Formula; Symmetry; Case; Theory; Volume [Å³ per atom]
Pd3In2Sn3; No. 166; 5 GPa; GGA-PBEsol; 19